CuGaW2O8 (P2, No. 3), -3.6% [001] uniaxial strain, lateral dimensions fixed | DFT (r2SCAN) (remark: doubtful) | elastic strain energy 14.69 meV/atom